Calculated properties

We ran SOGGA on B substituting for C in Mo2PtC (space group P-3m1) (1 in 9) (remark: doubtful: it includes the strain energy of another functional's geometry) and found that its substitution energy is -0.10 eV.

We ran r2SCAN+SOC on the point defect As(Sb) (site 4 of 6) in In5AlSb6 (indium aluminum antimonide) (space group P3m1) (site fraction 1/18) (remark: doubtful: it includes the strain energy of another functional's geometry) and found that its substitution energy is -0.11 eV.

We ran r2SCAN+D3(BJ)-ATM+SOC on the point defect Sb(Si) (next to 4 Hf and 4 Si) in HfSi2 (hafnium silicide) (space group C2/c) (site fraction 1/20) (remark: doubtful: it includes the strain energy of another functional's geometry) and found that its substitution energy is 1.15 eV.

When the point defect Cd(Zn) (12-fold site) in intermetallic Mg7YZn5 (space group C2) (site fraction 1/10) is calculated with SOGGA, the substitution energy is -0.02 eV.